With r2SCAN meta-GGA, we obtain for tetragonal Hf2RuZn [P4/mmm] an imaginary part of the interband dielectric function at 3 eV of 15 and an imaginary part of the interband dielectric function at 5 eV of 11. With r2SCAN meta-GGA, we obtain for tetragonal Y2Pt4In3Si [P-4m2] an imaginary part of the interband dielectric function at 0.5 eV of 60, an imaginary part of the interband dielectric function at 0.75 eV of 47, an imaginary part of the interband dielectric function at 1 eV of 46, an imaginary part of the interband dielectric function at 1.25 eV of 30, an imaginary part of the interband dielectric function at 1.5 eV of 21 and an imaginary part of the interband dielectric function at 2 eV of 14. With r2SCAN meta-GGA, we obtain for Pd3Cd [I4/mmm] an imaginary part of the interband dielectric function at 0.5 eV of 50, an imaginary part of the interband dielectric function at 0.75 eV of 36, an imaginary part of the interband dielectric function at 1 eV of 30, an imaginary part of the interband dielectric function at 1.25 eV of 28, an imaginary part of the interband dielectric function at 1.5 eV of 25 and an imaginary part of the interband dielectric function at 2 eV of 19. With r2SCAN meta-GGA, we obtain for cubic Mg5Zn24 [I-43m] an imaginary part of the interband dielectric function at 0.5 eV of 219, an imaginary part of the interband dielectric function at 0.75 eV of 101, an imaginary part of the interband dielectric function at 1 eV of 75, an imaginary part of the interband dielectric function at 1.25 eV of 55, an imaginary part of the interband dielectric function at 1.5 eV of 37 and an imaginary part of the interband dielectric function at 2 eV of 27. Calculations on hexagonal BaZnSi [P63/mmc] with r2SCAN meta-GGA yield an imaginary part of the interband dielectric function at 3 eV of 14 and an imaginary part of the interband dielectric function at 5 eV of 7.5. With r2SCAN meta-GGA, we obtain for Co4Al5Si [C2/m] an imaginary part of the interband dielectric function at 3 eV of 6.5 and an imaginary part of the interband dielectric function at 5 eV of 11. Calculations on tetragonal La2Rh4GaSn3 [P-4m2] with r2SCAN meta-GGA yield an imaginary part of the interband dielectric function at 3 eV of 8.4 and an imaginary part of the interband dielectric function at 5 eV of 6.6. Calculations on orthorhombic Sr2Au3Ga4Si2 [Cmmm] with r2SCAN meta-GGA yield an imaginary part of the interband dielectric function at 3 eV of 12 and an imaginary part of the interband dielectric function at 5 eV of 5.6. Calculations on YSc2CuAl3Ge2 [Amm2] with r2SCAN meta-GGA yield an imaginary part of the interband dielectric function at 3 eV of 15 and an imaginary part of the interband dielectric function at 5 eV of 9.0. Calculations on Y5Ag4Au [P4/mmm] with r2SCAN meta-GGA yield an imaginary part of the interband dielectric function at 3 eV of 5.4 and an imaginary part of the interband dielectric function at 5 eV of 5.1. Calculations on Y8P4Se3S [R-3m] with r2SCAN meta-GGA yield an imaginary part of the interband dielectric function at 3 eV of 5.1 and an imaginary part of the interband dielectric function at 5 eV of 7.6. With r2SCAN meta-GGA, we obtain for orthorhombic TiTaNb14 [Cmmm] an imaginary part of the interband dielectric function at 0.5 eV of 98, an imaginary part of the interband dielectric function at 0.75 eV of 26, an imaginary part of the interband dielectric function at 1 eV of 16, an imaginary part of the interband dielectric function at 1.25 eV of 15, an imaginary part of the interband dielectric function at 1.5 eV of 15 and an imaginary part of the interband dielectric function at 2 eV of 16. With r2SCAN meta-GGA, we obtain for orthorhombic CaRu2GeN [Cmcm] an imaginary part of the interband dielectric function at 0.5 eV of 53, an imaginary part of the interband dielectric function at 0.75 eV of 35, an imaginary part of the interband dielectric function at 1 eV of 23, an imaginary part of the interband dielectric function at 1.25 eV of 19, an imaginary part of the interband dielectric function at 1.5 eV of 21 and an imaginary part of the interband dielectric function at 2 eV of 25. With r2SCAN meta-GGA, we obtain for orthorhombic Au2Zn3 [Fdd2] an imaginary part of the interband dielectric function at 3 eV of 10 and an imaginary part of the interband dielectric function at 5 eV of 3.2. Calculations on Sc2NSe [R-3m] with r2SCAN meta-GGA yield an imaginary part of the interband dielectric function at 0.5 eV of 0.00, an imaginary part of the interband dielectric function at 0.75 eV of 0.41, an imaginary part of the interband dielectric function at 1 eV of 8.2, an imaginary part of the interband dielectric function at 1.25 eV of 5.1, an imaginary part of the interband dielectric function at 1.5 eV of 3.1 and an imaginary part of the interband dielectric function at 2 eV of 5.5. Calculations on orthorhombic LaMo2B6 [Immm] with r2SCAN meta-GGA yield an imaginary part of the interband dielectric function at 3 eV of 10 and an imaginary part of the interband dielectric function at 5 eV of 11. Calculations on SrZnGaGe2 [I-4m2] with r2SCAN meta-GGA yield an imaginary part of the interband dielectric function at 0.5 eV of 10, an imaginary part of the interband dielectric function at 0.75 eV of 23, an imaginary part of the interband dielectric function at 1 eV of 27, an imaginary part of the interband dielectric function at 1.25 eV of 25, an imaginary part of the interband dielectric function at 1.5 eV of 25 and an imaginary part of the interband dielectric function at 2 eV of 30. With r2SCAN+rVV10, we obtain for orthorhombic K2PdVSe4 [Fddd] an imaginary part of the interband dielectric function at 0.5 eV of 11, an imaginary part of the interband dielectric function at 0.75 eV of 5.6, an imaginary part of the interband dielectric function at 1 eV of 2.0, an imaginary part of the interband dielectric function at 1.25 eV of 2.8, an imaginary part of the interband dielectric function at 1.5 eV of 3.6 and an imaginary part of the interband dielectric function at 2 eV of 6.5. With r2SCAN meta-GGA, we obtain for orthorhombic La3ZrN4 [Cmmm] an imaginary part of the interband dielectric function at 0.5 eV of 2.9, an imaginary part of the interband dielectric function at 0.75 eV of 3.0, an imaginary part of the interband dielectric function at 1 eV of 0.90, an imaginary part of the interband dielectric function at 1.25 eV of 0.55, an imaginary part of the interband dielectric function at 1.5 eV of 1.5 and an imaginary part of the interband dielectric function at 2 eV of 2.6. With r2SCAN meta-GGA, we obtain for CrFe2Ir [I4/mmm] an imaginary part of the interband dielectric function at 0.5 eV of 35, an imaginary part of the interband dielectric function at 0.75 eV of 23, an imaginary part of the interband dielectric function at 1 eV of 22, an imaginary part of the interband dielectric function at 1.25 eV of 27, an imaginary part of the interband dielectric function at 1.5 eV of 32 and an imaginary part of the interband dielectric function at 2 eV of 29. With r2SCAN meta-GGA, we obtain for rhombohedral PdCu6 [R-3m] an imaginary part of the interband dielectric function at 0.5 eV of 28, an imaginary part of the interband dielectric function at 0.75 eV of 37, an imaginary part of the interband dielectric function at 1 eV of 13, an imaginary part of the interband dielectric function at 1.25 eV of 11, an imaginary part of the interband dielectric function at 1.5 eV of 11 and an imaginary part of the interband dielectric function at 2 eV of 11. Calculations on monoclinic Sc2HfTiP4 [P2/m] with r2SCAN meta-GGA yield an imaginary part of the interband dielectric function at 3 eV of 11 and an imaginary part of the interband dielectric function at 5 eV of 9.7. With r2SCAN meta-GGA, we obtain for cubic NbFe4Ni [F-43m] an imaginary part of the interband dielectric function at 0.5 eV of 114, an imaginary part of the interband dielectric function at 0.75 eV of 68, an imaginary part of the interband dielectric function at 1 eV of 51, an imaginary part of the interband dielectric function at 1.25 eV of 41, an imaginary part of the interband dielectric function at 1.5 eV of 40 and an imaginary part of the interband dielectric function at 2 eV of 30. Calculations on orthorhombic LaYCuSi3 [Fmmm] with r2SCAN meta-GGA yield an imaginary part of the interband dielectric function at 3 eV of 14 and an imaginary part of the interband dielectric function at 5 eV of 8.6.